DFT results

Task: estimate the DFT (r2SCAN) result for Co₂PtSb₆ (P3̄1m, trigonal).
Answer: calculated electronic band gap E_g with SOC included 0.00 eV

Task: estimate the r²SCAN+rVV10 result for Sr₂Rh₃PdBi₄ (P4̄m2, tetragonal).
Answer: volume 24 Å³/atom

Task: estimate the DFT (r2SCAN) result for La7Os4C9 (C2/m).
Answer: elastic constant C44 34.0 GPa, elastic constant C55 61.7 GPa, elastic constant C66 26.4 GPa, elastic constant C15 5.7 GPa, elastic constant C25 4.6 GPa and elastic constant C35 -36.3 GPa

Q: What does hybrid DFT (HSE06) give for K2AtCl (R-3m)?
A: The calculated energy band gap is 4.0 eV.